Calculated properties

crystal, case, functional, remark, result
amorphous Ga-Zn-O with Ga:Zn = 1:5, "Zn atom (bonded to 4 O at 1.96 to 2.03 Å), pristine, quenched model 5", r2SCAN with semicore states, such values missed their lab check; a learned potential made the glass, ⁶⁷Zn NQCC (C_Q) 17.3 MHz
amorphous In-Zn oxide (In:Zn = 1:5), "Zn atom (bonded to 4 O; to 5 O without the defect; 2.56 Å from the defect) at an O vacancy holding one H (charge +1; as H on metal; the missing O was bonded to 4 Zn; nearest metals Zn at 1.9 Å, Zn at 1.9 Å, Zn at 2.1 Å, Zn at 2.6 Å and Zn at 3.2 Å)", r²SCAN, such values missed their lab check; a learned potential made the glass, ⁶⁷Zn NQCC (C_Q) 39.4 MHz; quadrupolar asymmetry parameter ηQ 0.16
amorphous Ga-Zn-O with Ga:Zn = 1:2, "Zn atom (bonded to 4 O; 2.33 Å from the defect) at an O vacancy (charge +2; the missing O was bonded to 1 Ga and 3 Zn; nearest metals Zn at 2.3 Å, Zn at 2.4 Å, Zn at 2.7 Å, Ga at 3.0 Å and Ga at 3.5 Å)", HSE06 on r2SCAN geometries, such values missed their lab check; a learned potential made the glass, ⁶⁷Zn NQCC (C_Q) -26.2 MHz